Computed values

At the GGA-PBEsol level, SrPdIrAl5 (Imm2, orthorhombic) shows a ΔEf of -0.64 eV atom⁻¹.
According to r²SCAN, UCu4Al8 (I4/mmm, tetragonal) (remark: doubtful: the cell isn't fully relaxed) has a ΔEf of -0.28 eV atom⁻¹.
At the revTPSS level, In2GaP2As (I4mm, tetragonal) shows a ΔEf of 0.01 eV atom⁻¹.
According to RPA@PBEsol, MnNiS2 (R-3m, rhombohedral) (remark: doubtful: it includes the strain energy of another functional's geometry) has a ΔEf of -0.38 eV atom⁻¹.
According to r2SCAN+D3(BJ), LaInCl6 (C2/c, monoclinic) (remark: doubtful: it includes the strain energy of another functional's geometry) has a ΔEf of -2.05 eV atom⁻¹.
At the GGA-PBEsol level, Zn5HgSSe5 (R3, rhombohedral) shows a ΔEf of -0.59 eV atom⁻¹.
At the PET-OMat-S (machine-learned potential) level, Co6Ni2AgAl6 (Fmmm, orthorhombic) shows a ΔEf of -0.33 eV atom⁻¹.
According to PET-MAD-S 1.6 (machine-learned potential), Fr2AgCl6 (Fm-3m, cubic) has a ΔEf of -1.28 eV atom⁻¹.
According to r²SCAN, Bi4SnS4 (C2/m, monoclinic) has a ΔEf of -0.20 eV atom⁻¹.
According to HSE, Ir2B3 (P6_3/mmc, hexagonal) has a ΔEf of -0.19 eV atom⁻¹.
At the SevenNet-l3i5 (machine-learned potential) level, Pb3CdTe4 (P-43m, cubic) shows a ΔEf of -0.28 eV atom⁻¹.
According to r²SCAN, Pb3HgSSe3 (Cm, monoclinic) has a ΔEf of -0.55 eV atom⁻¹.